Simulation summary

We ran rev-vdW-DF2//r²SCAN+rVV10 on MoOCl4 adsorbed on a full inhibitor layer of ethanol (bound by EtOH + OH* → C2H5O* + H2O; 3.4 per nm²), less one molecule per cell, on amorphous SiO2 surface with an OH density of 4.1 nm⁻² (A = 1.45 nm² per cell) (remark: not checked against measurements; one patch of a glass that a learned potential made; the slab has a lower form) and found that its molecular ΔE_ads (negative for binding) is -0.86 eV.
When HfCl4 adsorbed on a full inhibitor layer of bis(dimethylamino)dimethylsilane (bound by SiMe2(NMe2)2 → SiC4H12N* + C2H6N*; 1.3 per nm²), less one molecule per cell, on bare tungsten(110) (A = 1.48 nm² per cell) is calculated with rev-vdW-DF2//r²SCAN+rVV10 (remark: not checked against measurements), the molecular ΔE_ads (negative for binding) is -2.58 eV.
We ran optB88-vdW//r²SCAN+rVV10 on dicarbonyl(cyclopentadienyl)(ethyl)ruthenium adsorbed on a full inhibitor layer of (dimethylamino)trimethylsilane (bound by SiMe3(NMe2) → SiC5H14N* + ½ H2; 1.9 per nm²) on bare ruthenium(0001) (A = 1.57 nm² per cell) (remark: not checked against measurements) and found that its molecular ΔE_ads (negative for binding) is -0.66 eV.
We ran r²SCAN+rVV10 on butanoic acid adsorbed on amorphous Al2O3 surface with an OH density of 7.2 nm⁻² (A = 1.11 nm² per cell) (remark: not checked against measurements; one patch of a glass that a learned potential made; the slab has a lower form) and found that its molecular ΔE_ads (negative for binding) is -1.56 eV.
When RuO4 adsorbed on a full inhibitor layer of butylphosphonic acid (bound by BuPO3H2 → PC4H10O3* + ½ H2; 5.6 per nm²) on clean (100)-oriented TiN surface (A = 1.78 nm² per cell) is calculated with optB88-vdW//r²SCAN+rVV10 (remark: not checked against measurements; its electronic state is in doubt; the adsorbed precursor is ionized, so this holds only at about one per cell), the molecular ΔE_ads (negative for binding) is -0.83 eV.
We ran optB88-vdW//r²SCAN+rVV10 on pentakis(dimethylamido)tantalum adsorbed on a full inhibitor layer of acetylacetone (enol) (bound by Hacac → C5H7O2* + ½ H2; 2.7 per nm²), less one molecule per cell, on bare copper(111) (A = 1.48 nm² per cell) (remark: not checked against measurements) and found that its molecular ΔE_ads (negative for binding) is -1.20 eV.
We ran ωB97M-V//r²SCAN+rVV10 on tetrakis(dimethylamido)hafnium adsorbed on a full inhibitor layer of chlorotrimethylsilane (bound by SiMe3Cl + H* → SiC3H9* + HCl; 2.5 per nm²) on amorphous HfO2 surface with an OH density of 6.7 nm⁻² (A = 1.19 nm² per cell) (remark: not checked against measurements; one patch of a glass that a learned potential made) and found that its molecular ΔE_ads (negative for binding) is -1.07 eV.
We ran HSE06-D3(BJ)//r²SCAN+rVV10 on bis(ethylcyclopentadienyl)ruthenium adsorbed on a full inhibitor layer of acetic acid (bound by AcOH + OH* → C2H3O2* + H2O; 4.1 per nm²) on amorphous TiO2 with 4.1 OH per nm² (1.46 nm² cell) (remark: not checked against measurements; one patch of a glass that a learned potential made) and found that its molecular ΔE_ads (negative for binding) is -1.14 eV.
When tetrakis(dimethylamido)hafnium adsorbed on a full inhibitor layer of butanal (bound by butanal → C4H7O* + H*; 3.8 per nm²), less one molecule per cell, on bare C54-TiSi2(001) (1.57 nm² cell) is calculated with r²SCAN+rVV10 (remark: not checked against measurements; the inhibitors move aside, over an unknown barrier; the slab has a lower form), the molecular ΔE_ads (negative for binding) is -1.02 eV.
When MoO2Cl2 adsorbed on a full inhibitor layer of trichloro(propyl)silane (bound by Si(nPr)Cl3 + H* → SiC3H7Cl2* + HCl; 2.6 per nm²), less one molecule per cell, on a-Si3N4 with 4.3 NH2/nm² and 4.3 NH/nm² (A = 1.16 nm² per cell) is calculated with optB88-vdW//r²SCAN+rVV10 (remark: not checked against measurements; one patch of a glass that a learned potential made; the slab has a lower form), the molecular ΔE_ads (negative for binding) is -0.71 eV.
We ran RPBE//r²SCAN+rVV10 on iodoethane adsorbed on bare molybdenum(110) (A = 1.12 nm² per cell) (remark: not checked against measurements) and found that its molecular ΔE_ads (negative for binding) is -0.55 eV.
When MoO2Br2 adsorbed on amorphous Ta2O5 with 4.7 OH per nm² (1.27 nm² cell) is calculated with rev-vdW-DF2//r²SCAN+rVV10 (remark: not checked against measurements; includes a surface proton's move; one patch of a glass that a learned potential made; the slab has a lower form), the molecular ΔE_ads (negative for binding) is -1.35 eV.